DFT results

[HSE06 on r2SCAN geometries] a-InGaZnO4 model prepared by cooling at 3 K/ps, 24 In atoms, pristine structure from quench run 2 (remark: such values missed their lab check, which had only other elements; a learned potential made the glass): mean size of the quadrupole coupling C_Q of ¹¹⁵In (over all) = 225 MHz, mean size of the quadrupole coupling C_Q of ¹¹⁵In (over the 10 bonded to 5 O) = 220 MHz, mean size of the quadrupole coupling C_Q of ¹¹⁵In (over the 11 bonded to 6 O) = 208 MHz
[r2SCAN+rVV10] rearranged, initially bare monoclinic HfO2(001) surface in which 2.8 O atoms per nm² have each been replaced by 2 F, surface unit cell of 1.05 nm²: shift of the vacuum level from the unmodified surface (against the potential deep in the slab) = -0.03 eV
[PBEsol + Landauer transport] interstitial O at the asymmetric 86° grain boundary (8 -9 1 5)/(4 -3 -1 -15) in hcp Ru, site ranked 105 of 143 from the most stable by a learned potential, 0.97 solute atoms per nm² (remark: the same calculation in r2SCAN missed its lab check on pure metals' clean boundaries): specific resistance added to the clean boundary's = 0.047 fΩ m², specific resistance = 0.863 fΩ m², mean electron reflection probability (incident from the (8 -9 1 5) grain) = 55.6 %, mean electron reflection probability (incident from the (4 -3 -1 -15) grain) = 61.3 %, Landauer conductance per area = 0.6777 ×10¹⁵ S/m²
[PBEsol on r2SCAN+rVV10 geometries] rutile TiO2 with 1 Pb_Ti and 1 V_O per 12-f.u. cell, most favorable arrangement found, cell and ions relaxed, space group Pm, axes referred to ideal rutile, a ≤ b (remark: not checked against measurements; the rutile cell is partly reconstructed; the rutile cell can't hold a distortion that may lower it): mean Born effective charge of Ti along a = 5.70 e, mean Born effective charge of Ti along b = 5.70 e, mean Born effective charge of Ti along c = 6.86 e, mean Born effective charge of Pb along a = 3.93 e, mean Born effective charge of Pb along b = 3.93 e, mean Born effective charge of Pb along c = 3.11 e
[r2SCAN + T-matrix and Boltzmann transport] rock-salt MgO, point defect C_O, 1×10²⁰ cm⁻³ defects in the +4 charge state, C displaced on relaxation into an interstitial–vacancy-like pair, without phonon–carrier scattering (remark: this method missed its lab check on dopants that give free carriers; the defect's scattering is probably a little low): lattice thermal conductivity at 200 K = 45.4 W/(m K), lattice thermal conductivity at 400 K = 26.0 W/(m K), lattice thermal conductivity at 600 K = 18.3 W/(m K)
[scalar-relativistic r2SCAN] neutral Mg atom interacting with a neutral Ru atom in vacuum, lowest electronic state found, classical scattering, repulsive part of the potential, Mg projectile on a stationary Ru target, lab-frame energy (remark: not checked against measurements): nuclear stopping cross section (at 124 eV) = 137 eV Å², nuclear stopping cross section (at 372 eV) = 243 eV Å², nuclear stopping cross section (at 1240 eV) = 397 eV Å², nuclear stopping cross section (at 3721 eV) = 567 eV Å²
[r2SCAN+rVV10//rev-vdW-DF2] Ir(CH2CHCH2)* + O* → Ir(CH2CHCH)* + OH* on Ir(211) (remark: the same calculation in rev-vdW-DF2 missed its lab check): activation barrier from the separately adsorbed reactants = 1.45 eV
[r2SCAN+rVV10] non-crystalline Si3N4 with 4.3 surface NH2 and 4.3 surface NH per square nanometer, reaction N-H* + HfCp(NMe2)3 → N-Hf(C5H5)(NMe2)2* + HNMe2 (HfCp(NMe2)3 = (cyclopentadienyl)tris(dimethylamido)hafnium) at a full inhibitor layer of butyltrihydroxysilane (bound by Si(nBu)(OH)3 + NH2* → SiC4H11O3* + NH3; 3.4 per nm²), less one molecule per cell,, 1.16 nm² surface unit cell (remark: not checked against measurements; an unconfirmed saddle; its edge-sharing tetrahedra may be unusually reactive; one patch of a glass that a learned potential made; the reference layer relaxed to a lower form; the slab has a lower form): transition-state energy (relative to the separated reactants) = 1.10 eV, activation barrier (from the adsorbed state) = 2.22 eV, shift of the transition-state energy by the inhibitor (inhibited less uninhibited surface, each at its best site) = 1.58 eV
[r²SCAN] 4H-CSi, C_Si-O_i, 4H polytype, charge 0, C1 symmetry, atom: the defect's O, with 1 C and 2 Si as neighbours: on-site force constant (stiffest axis, with all other atoms held) = 60.9 eV/Å², on-site force constant (middle axis, with all other atoms held) = 13.5 eV/Å², on-site force constant (softest axis, with all other atoms held) = 5.56 eV/Å²
[B2GP-PLYP-D3(BJ)//ωB97X-D3(BJ)] gaseous RhMeF⁺, triplet, cation of: fluoro(methyl)rhodium (remark: the singlet is spin-contaminated, so the true gap may differ much): electronic energy of the singlet relative to the triplet = 0.12 eV
[HSE06] In3AlAs4 (space group P-43m), interstitial Cu, an ordered alloy (remark: a lower state may be missing; this method missed its lab check): highest stable charge = 1 e, lowest stable charge = 0.00 e
[transition-state theory on RPBE//r2SCAN+rVV10] otherwise clean Si(001)-2×1, reaction SiH2* → SiH* + H* (decomposition of an adsorbed fragment; the group's H moves to a surface Si atom that is bonded to its site) bridging neighbouring atoms of two dimers in one row (Ge and Ge), 2.36 nm² cell (remark: r2SCAN+rVV10 missed its lab check on barriers; a state with two lone dangling bonds may have a lower, spin-polarized form): log10 of the rate constant of crossing the barrier in s⁻¹ (400 °C) = 7.6, log10 of the rate constant of crossing the barrier in s⁻¹ (600 °C) = 8.9, log10 of the rate constant of crossing the barrier in s⁻¹ (800 °C) = 9.7, log10 of the rate constant of crossing the barrier in s⁻¹ (1000 °C) = 10.2
[rev-vdW-DF2] parallel bilayer of SnS2 on H-MoTe2 sliding from AbA BcA to AbA CaB stacking, stacking listed bottom to top, anions in uppercase, layers strained to a common in-plane lattice constant (remark: not checked against measurements; rough, as the gap is nearly or fully closed; sensitive to the choice of valence shells): interlayer binding energy (in AbA BcA stacking) = 21.36 meV/Å², sliding barrier (out of AbA BcA stacking) = 38.42 meV per unit cell, sliding barrier per area (out of AbA BcA stacking) = 3.438 meV/Å², sliding barrier (out of AbA CaB stacking) = 5.21 meV per unit cell, peak interlayer shear stress (out of AbA BcA stacking) = 648 MPa
[HSE06 ΔSCF on r2SCAN geometries] monoclinic ZrO2 (space group P21/c), interstitial Zr, charge +2, atom: Zr with 7 O at 2.06 to 2.28 Å, 4.3 Å from the defect (remark: such values missed their lab check, which had only other elements; less sure, as charge may have moved towards the hole): core-level Zr 3d binding-energy shift (relative to the perfect crystal) = 0.24 eV
[r²SCAN] La/Ta co-substituted ZrO2 (monoclinic, P21/c) with cation fractions of 6.25% and 6.25%, respectively, zero external stress, random alloy modelled by one Zr28La2Ta2O64 SQS (remark: not checked against measurements): energy relative to the polar Pca21 phase = -32.0 meV per formula unit
[ωB97M-V/C-PCM//B3LYP-D4] H3PO4-mediated B–N bond hydrolysis in B(OH)2–NHSiH3 (SiBN cluster model) in water, microsolvated by 3 extra waters, 1 mol/L etchant, associative route (remark: this method missed its lab check): Gibbs energy barrier at 25 °C (largest rise from the reactants or any minimum reached first) = 72.3 kJ/mol, log10 of the Eyring rate per bond in s⁻¹ (25 °C, 1 mol/L of etchant) = 0.1